DFT results

MACE-MPA-0 (machine-learned potential) run on VN (vanadium nitride) (space group No. 194), at p = 9 GPa finished: enthalpy difference with respect to the B1 phase = 92.01 meV per atom
PW91 run on TaC (space group F-43m), at 3 GPa (remark: doubtful: it includes the strain energy of another functional's geometry) finished: enthalpy difference with respect to the B1 phase = 556.3 meV per atom